Formula; Space group; System; Functional; Remark; Result
single Ga atom inserted into an amorphous SiCN:H network with 39 at.% H; -; defect charge +3, EF at mid-gap, mean over cells (lowest-energy site in each); DFT (r2SCAN); "not checked against measurements; the glass is a bond-switching model; the glass settled further in some cells"; "dissolution energy relative to bulk Ga 6.43 eV; E_sol vs. isolated Ga atom 3.59 eV"
diamond cubic silicon; No. 227; H interstitial, charge -1, atom: Si with 1 H at 1.68 Å and 4 Si at 2.34 to 2.53 Å, 1.7 Å from the defect; r2SCAN ΔSCF; "such values missed their lab check; one k-point can split like atoms by about 0.3 eV; the frozen core may make Si's shifts 10 to 20% too large"; "Si 2p core-level shift (CLS) referenced to the ideal bulk crystal -0.44 eV; Si 2p BE shift due to initial-state effects, relative to the perfect lattice -0.45 eV; final-state term of the Si 2p CLS (referenced to the defect-free bulk) 0.01 eV"
corundum (aluminium oxide); -; Al-site Ge, charge -2, spin 1/2, about C3 symmetry, nucleus: Ge with 3 O at 2.05 Å, part of the defect and with the most spin; hybrid DFT (HSE06); "this charge is never the stable one; the isotropic part lacks core polarization"; "a_iso(⁷³Ge) 35.0 MHz; anisotropic ⁷³Ge hyperfine coupling constant b (A∥ = a + 2b) -43.7 MHz"
rock-salt AlN co-doped with 16.7 at.% Mg and 16.7 at.% Zr (cation basis); -; fully relaxed Al32Mg8Zr8N48 supercell, one special quasi-random structure; DFT (LDA); the same calculation in r2SCAN+rVV10 missed its lab check; ΔE relative to wurtzite 43.8 meV per formula unit
reaction 1/2 [RhCl(PF3)2]2(g) + 1/6 B2H6(g) → Rh(s) + 1/3 BCl3(g) + 2 PF3(g) + 1/2 H2(g); -; -; r2SCAN+rVV10//rev-vdW-DF2; this method missed its lab check, putting depositions too far uphill; "reaction energy (electronic) 1.18 eV; ΔG at 200 °C with each gas at 1 bar -0.60 eV; ΔG at 300 °C with each gas at 1 bar -0.93 eV; ΔG at 400 °C with each gas at 1 bar -1.25 eV"
Al self-adatom on Al(111) with 25 at.% Zn in the outermost layer; -; -; r2SCAN+rVV10; "this method missed its lab check on metal adatoms; the added element's arrangement is assumed"; Eb of the adatom relative to the free atom (negative = bound) -2.881 eV
bare (111) face of copper; -; "reaction AlMe2(OiPr) → AlMe(OiPr)* + Me* (AlMe2(OiPr) = isopropoxodimethylaluminium) at a full inhibitor layer of acetylacetone (enol) (bound by Hacac → C5H7O2* + ½ H2; 2.7 per nm²), 1.48 nm² supercell"; r2SCAN+rVV10; the inhibitors move aside, over an unknown barrier; "reacting Al···C separation at the transition state 2.44 Å; reacting Al···Cu separation at the transition state 2.51 Å; reacting C···Cu separation at the transition state 2.13 Å"
CaTiO3 perovskite; -; epitaxial (111) film, -2% in-plane biaxial strain, P21/c symmetry, axes apc ≤ bpc ≤ cpc; PBEsol on r2SCAN+rVV10 geometries; not checked against measurements; "mean Born dynamical charge of oxygen in the a direction -3.15 e; mean oxygen dynamical effective charge along the b axis -3.12 e; mean cc component of the Born effective charge tensor of O -3.12 e"
YAl2Si2; P-3m1; r2SCAN structure; r2SCAN + Boltzmann transport with a constant relaxation time; "this method missed its lab check on Hall coefficients for a constant mean free path; so anisotropic that a polycrystal's value can lie far from the mean"; "weak-field ordinary Hall coefficient at 295 K with the magnetic field along the a axis -1.71 ×10⁻¹⁰ m³/C; 295 K low-field ordinary Hall coefficient (B along c, electrons negative, holes positive) -2.09 ×10⁻¹⁰ m³/C; ordinary Hall effect (OHE) coefficient averaged over orientations at 295 K (weak field, negative for electrons) -1.83 ×10⁻¹⁰ m³/C"
CH3CH(CH2)CH3 adlayer on the Al/Ni-terminated NiAl(110) surface; -; surface cell area 0.94 nm²; r2SCAN+rVV10//rev-vdW-DF2; "not checked against measurements; the surface itself rearranges; at best metastable in rev-vdW-DF2; a forced packing, past saturation"; E_form per adsorbate (mean, 7.5 nm⁻², reference states CH4(g), H2(g)) 4.87 eV
the reaction CH3N(C)CHCN(C)CH3* → CH3N(C)CHC* + CH3NC* on Co(0001); -; -; r2SCAN+rVV10//rev-vdW-DF2; not checked against measurements; reaction energy with each species adsorbed separately -0.20 eV
gas-phase dissociative ionization e⁻ + InMe(OH)2 → In(OH)2⁺ + CH3 + 2 e⁻; -; -; PBE0-D3(BJ)//ωB97X-D3(BJ); not checked against measurements; thermochemical reaction threshold ΔE(0 K) 10.26 eV